DFT results

BaCuAs (P63/mmc); PBE; net magnetization: 0.00 μB/atom
CsNi8Bi8 (P4/m); r2SCAN+rVV10 (remark: the magnetic order is undecided); net magnetization: 0.00 μB/atom
hexagonal YZnPb intermetallic (P6_3mc, #186); r²SCAN; net magnetization: 0.00 μB/atom
orthorhombic barium beryllium oxide (Ba2BeO3) (Cmc2_1, #36); r²SCAN; net magnetization: 0.00 μB/atom
trigonal IKO6Ti (P312, #149); PBE; net magnetization: 0.00 μB/atom
orthorhombic BKOS (Cmc2_1, #36); r2SCAN+rVV10; net magnetization: 0.00 μB/atom
Pt2BeAl (P21); r²SCAN; net magnetization: 0.00 μB/atom
tetragonal HoAu4Zn2 intermetallic (I4/mmm, #139); vdW-DF3-opt2 (remark: 4f moments left out); net magnetization: 0.00 μB/atom
CaMn6O12 (P-1); r2SCAN+U (remark: the magnetic order is undecided); net magnetization: 1.05 μB/atom
tetragonal niobium oxide triiodide (P-42_1m, #113); r2SCAN+rVV10; net magnetization: 0.00 μB/atom
Li3Ni3In2 (I-42d); r²SCAN; net magnetization: 0.08 μB/atom
rhombohedral sodium copper iron oxide (NaCuFe4O8) (R3m, #160); r²SCAN; net magnetization: 0.86 μB/atom
tetragonal lithium neptunium nitride (LiNpN2) (I4_1/amd, #141); r²SCAN; net magnetization: 0.50 μB/atom
monoclinic silver cobalt fluoride (AgCoF3) (C2/c, #15); r2SCAN+U; net magnetization: 0.00 μB/atom
orthorhombic cadmium diphosphide; r²SCAN; net magnetization: 0.00 μB/atom
triclinic nickel orthotellurate (P1, #1); r2SCAN+U (remark: the magnetic order is undecided); net magnetization: 0.05 μB/atom
Ti4AlAs (I422); r²SCAN; net magnetization: 0.00 μB/atom
orthorhombic rubidium tin arsenide (RbSn3As3) (Cmc2_1, #36); r²SCAN; net magnetization: 0.00 μB/atom
rhombohedral Pd2PtAg intermetallic (R-3m, #166); r²SCAN; net magnetization: 0.00 μB/atom
matlockite-type lead fluoroiodide; HSE06; net magnetization: 0.00 μB/atom
orthorhombic zinc cobalt oxide (Zn2CoO4) (Imma, #74); PBE; net magnetization: 0.00 μB/atom
rhombohedral potassium thallium aluminum oxide (KTlAl2O4) (R3, #146); r²SCAN; net magnetization: 0.00 μB/atom
tetragonal BrI2Li3 (P4_2/mmc, #131); PBE; net magnetization: 0.00 μB/atom
monoclinic CsFeOSe (C2/m, #12); r²SCAN; net magnetization: 0.00 μB/atom